r2SCAN on r2SCAN+rVV10 geometries predicts that a W atom (in C5O5W; bonded to 5 C, and to 3 W of the surface) of reacted W(CO)6 (split into C5O5W (on W) and CO (on W)) on pristine tungsten (110) substrate (surface coverage 0.88 nm⁻²) (remark: other products may be lower) has a Bader charge of W (ground state) of 1.23 e, a Bader charge of W (with the core hole, counting its charge) of 0.82 e and an adsorbate's gain of Bader electrons with the core hole (which overstates the charge transfer) of 1.08.
r2SCAN meta-GGA gives a Cl dopant on a Se site complexed with a N dopant on a Se site (Cl_Se–N_Se) in 2H-tungsten diselenide (2H polytype, at the measured lattice, charge 0, atom: W with 1 N at 2.00 Å, 4 Se at 2.52 to 2.54 Å and 1 Cl at 2.54 Å, 2.0 Å from the defect) a Bader charge of W (ground state) of 1.36 e and a change in the Bader charge of W (from the perfect crystal) of 0.26 e.
r2SCAN meta-GGA predicts that a W atom (bonded to 1 O at 2.04 Å and 10 W at 2.71 to 3.18 Å; bonded to the added O; 4.4 Å into the electrode from the electrode's outer plane) at interstitial O (3.5 Å into the electrode from the electrode's outer plane) in a stack of monoclinic HfO2(010) between W(110) electrodes with 5.6 more O per nm² (remark: one small model of the interface) has a Bader charge of W (ground state) of 0.28 e.
r2SCAN+rVV10 gives W single atom on free-standing 1L 1H-MoS2 with an opposite-face S divacancy at minimum separation, at 2% biaxial tensile strain (adsorbed state, relaxed) a Bader charge of W of 0.36 e, a Hirshfeld moment of W of 0.00 μB, a net spin moment of 0 μB, a shortest W-Mo distance of 2.40 Å and a shortest W-S distance of 2.61 Å.
r2SCAN meta-GGA predicts that a single interstitial W atom in a-W2N (optimized from starting points in the largest free-volume pockets, avg. over sites) (remark: a learned potential made the glass) has a Bader charge of W (at rest) of 1.23 e, a Bader volume of W (at rest) of 14.0 Å³, a magnetic moment of W (at rest) of 0.0 μB and a distance from W to its nearest atom (at rest) of 1.96 Å.
r2SCAN meta-GGA predicts that tungsten on the tantalum sublattice at the γ_us configuration for (110) slip by 1/2[1-11] in tantalum (Ta) (Im-3m) has a Bader charge of W (on the site nearest the fault plane) of -0.93 e, a distance from W to its nearest atom (on the site nearest the fault plane) of 2.762 Å, a Bader charge of W (far from the fault) of -0.94 e, a distance from W to its nearest atom (far from the fault) of 2.811 Å and a relaxation volume (far from the fault) of -2.5 Å³.
r2SCAN meta-GGA predicts that a C dopant on a S site complexed with a N dopant on a S site (C_S–N_S) in 2H-tungsten disulfide (2H polytype, at the measured lattice, charge -1, atom: W with 1 C at 2.03 Å, 1 N at 2.04 Å and 4 S at 2.38 to 2.39 Å, 2.0 Å from the defect) has a Bader charge of W (ground state) of 1.59 e and a change in the Bader charge of W (from the perfect crystal) of 0.21 e.
r2SCAN meta-GGA gives W migration by the interstitial mechanism in NbC (Fm-3m) a Bader charge of W (at the transition state) of 0.92 e, a magnetic moment of W (at the transition state) of 0.0 μB, a relaxation volume (at the transition state) of 26.0 Å³, a shortest W-C distance (at the transition state) of 1.95 Å and a shortest W-Nb distance (at the transition state) of 2.20 Å.
r2SCAN on r2SCAN+rVV10 geometries gives a W atom (in F5W; bonded to 5 F, and to N of the surface) of the adsorbed product of the step N-H* + WF6 → N-WF5* + HF on AlN(10-10) fully covered with Al-NH2 and N-H groups (one NH2 per top Al, one H per top N) (surface coverage 1.08 nm⁻²) (remark: the product may have lower forms) a Bader charge of W (ground state) of 3.10 e.
r2SCAN on r2SCAN+rVV10 geometries predicts that a W atom (bonded to 6 F, and to O of the surface) of intact adsorbed WF6 on Mo(110)-(2×1) with 0.5 ML of O in threefold hollow sites (surface coverage 0.89 nm⁻²) has a Bader charge of W (ground state) of 3.28 e, a Bader charge of W (with the core hole, counting its charge) of 2.90 e and an adsorbate's gain of Bader electrons with the core hole (which overstates the charge transfer) of 1.20.
r2SCAN on r2SCAN+rVV10 geometries gives a W atom (in a molecule with no bond to the surface; bonded to 6 C) of intact adsorbed W(CO)6 on amorphous SiO2 surface with OH at an areal density of 4.1 nm⁻² (surface coverage 0.69 nm⁻²) (remark: one small patch, and a learned potential made the glass; the surface is metastable, as it has a lower form) a Bader charge of W (ground state) of 1.58 e, a Bader charge of W (with the core hole, counting its charge) of 1.32 e and an adsorbate's gain of Bader electrons with the core hole (which overstates the charge transfer) of 0.05.
r2SCAN on r2SCAN+rVV10 geometries gives a surface W atom (bonded to 3 N; 2.2 Å below the surface's top heavy atom; one of 16 alike) of bare tetragonal W2N(001), of the β-Mo2N type (remark: the surface is metastable, as it has a lower form) a Bader charge of W (ground state) of 0.77 e, a Bader charge of W (with the core hole, counting its charge) of 0.26 e and a range of the initial-state W 4f7/2 shifts over the like atoms (highest less lowest) of 0.14 eV.
r2SCAN+rVV10 gives single W atom on freestanding 1H-WS2 monolayer with two adjacent S column vacancies (four S atoms missing) (adsorbed state, relaxed) a Bader charge of W of 0.35 e, a Hirshfeld moment of W of 0.00 μB, a net spin moment of 0 μB, a shortest W-W distance of 2.45 Å and a shortest W-S distance of 2.55 Å.
r2SCAN+rVV10 gives one W atom on free-standing monolayer 1H-WSe2 with one W vacancy (adsorbed from above) a Bader charge of W of 1.18 e, a Hirshfeld moment of W of 0.00 μB, a net spin moment of 0 μB, a shortest W-Se distance of 2.53 Å and a shortest W-W distance of 3.30 Å.
r2SCAN on r2SCAN+rVV10 geometries predicts that a W atom (bonded to 6 C, and to 2 Ru of the surface) of intact adsorbed W(CO)6 on pristine ruthenium (0001) substrate (surface coverage 0.99 nm⁻²) (remark: at best metastable, as a reacted form is lower) has a Bader charge of W (ground state) of 1.49 e, a Bader charge of W (with the core hole, counting its charge) of 1.14 e and an adsorbate's gain of Bader electrons with the core hole (which overstates the charge transfer) of 0.99.